Computed values

formula; space group; system; functional; remark; result; measured
neodymium orthoferrite (NdFeO3); Pm-3m; at 5 gigapascals; LAK; not the ground state; "density of states within about 0.2 eV of the Fermi energy 1.346 states/eV per atom; spin polarization around the Fermi energy 76.47 %; largest on-site spin moment 3.524 Bohr magnetons"; NdFeO3 (Pnma) at ambient pressure: ordered moment = 4.57 μB (for Fe, 43 K)
Ca2InO6V; P4/mmm; -; GGA-PBEsol; -; density of states within about 0.2 eV of the Fermi energy 0.073 states/eV per atom; -
Hf2Se4Te2Zr; C2/m; biaxial ε_∥ = +1.2%, (100) plane; GGA-PBEsol; doubtful; density of states within about 0.2 eV of the Fermi energy 0.174 states/eV per atom; -
NbHfSiGe; Pmmm; on the lattice of NbTiSiGe; GGA-PBEsol; -; "density of states within about 0.2 eV of the Fermi energy 0.532 states/eV per atom; mean magnitude of the group velocity on the Fermi surface 5.437 10⁵ m/s"; -